DFT results

r²SCAN+U gives WAlO4 [C2/m, No. 12] a relative weight of four-phonon processes in the scattering of heat-conducting phonons at 300 K (r2SCAN+U Boltzmann transport) of 2.4 %.

r²SCAN+U predicts that Mn3Se4O12 [P21/c, No. 14] (temperature: 300) has a relative weight of four-phonon processes in the scattering of heat-conducting phonons at 300 K (r2SCAN+U Boltzmann transport) of 12.0 % and a Λ50 (r2SCAN+U phonon BTE, 300 K) of 18.6 nm.

r²SCAN+U+rVV10 predicts that MnVO4 [Imma] has a relative weight of four-phonon processes in the scattering of heat-conducting phonons at 300 K (r2SCAN+U Boltzmann transport) of 7.5 %, a Λ50 (r2SCAN+U phonon BTE, 300 K) of 29.7 nm and a κL(50 nm grains)/κL(bulk) at 300 K in r2SCAN+U+vdW of 58.3 %.

r²SCAN+U gives Ti2Fe2O7 [P-1, No. 2] (temperature: 300) a relative weight of four-phonon processes in the scattering of heat-conducting phonons at 300 K (r2SCAN+U Boltzmann transport) of 5.0 % and a Λ50 (r2SCAN+U phonon BTE, 300 K) of 38.3 nm.

r²SCAN+U+rVV10 predicts that Ga2VO4 [Imma] has a relative weight of four-phonon processes in the scattering of heat-conducting phonons at 300 K (r2SCAN+U Boltzmann transport) of 3.0 % and a Λ50 (r2SCAN+U phonon BTE, 300 K) of 119.6 nm.

r²SCAN+U gives V2PdO6 [C2/c, No. 15] a relative weight of four-phonon processes in the scattering of heat-conducting phonons at 300 K (r2SCAN+U Boltzmann transport) of 22.5 %.

r²SCAN+U predicts that Rh2TeO6 [Pnnm] has a relative weight of four-phonon processes in the scattering of heat-conducting phonons at 300 K (r2SCAN+U Boltzmann transport) of 3.4 %.

r²SCAN+U+rVV10 gives CaVSi2O6 [C2/c] a relative weight of four-phonon processes in the scattering of heat-conducting phonons at 300 K (r2SCAN+U Boltzmann transport) of 9.0 % and a Λ50 (r2SCAN+U phonon BTE, 300 K) of 28.8 nm.

r²SCAN+U gives VTi2O4 [C2/m, No. 12] (temperature: 300) a relative weight of four-phonon processes in the scattering of heat-conducting phonons at 300 K (r2SCAN+U Boltzmann transport) of 3.0 % and a Λ50 (r2SCAN+U phonon BTE, 300 K) of 42.0 nm.

r²SCAN+U predicts that CaCu3Sn4O12 [Im-3] has a relative weight of four-phonon processes in the scattering of heat-conducting phonons at 300 K (r2SCAN+U Boltzmann transport) of 17.9 %.

r²SCAN+U gives Cu3MgFe2O8 [C2/m] (temperature: 300, grain: 20) a relative weight of four-phonon processes in the scattering of heat-conducting phonons at 300 K (r2SCAN+U Boltzmann transport) of 3.6 % and a Λ50 (r2SCAN+U phonon BTE, 300 K) of 76.8 nm.

r²SCAN+U gives Mg2Ge3O8 [P63mc, No. 186] a relative weight of four-phonon processes in the scattering of heat-conducting phonons at 300 K (r2SCAN+U Boltzmann transport) of 2.0 % and a Δκ_lat/κ_lat on full isotopic enrichment of every element (r2SCAN+U, 300 K) of 3.0 %.

r²SCAN+U gives CdCu2O4 [I41/a, No. 88] a relative weight of four-phonon processes in the scattering of heat-conducting phonons at 300 K (r2SCAN+U Boltzmann transport) of 6.0 % and a Δκ_lat/κ_lat on full isotopic enrichment of every element (r2SCAN+U, 300 K) of 1.26 %.

r²SCAN+U+rVV10 predicts that calcite-type VBO3 has a relative weight of four-phonon processes in the scattering of heat-conducting phonons at 300 K (r2SCAN+U Boltzmann transport) of 3.2 %, a Λ50 (r2SCAN+U phonon BTE, 300 K) of 47.4 nm and a κL(50 nm grains)/κL(bulk) at 300 K in r2SCAN+U+vdW of 49.9 %.

r²SCAN+U gives Cu2Sr4O7 [P21/c, No. 14] a relative weight of four-phonon processes in the scattering of heat-conducting phonons at 300 K (r2SCAN+U Boltzmann transport) of 7.1 %.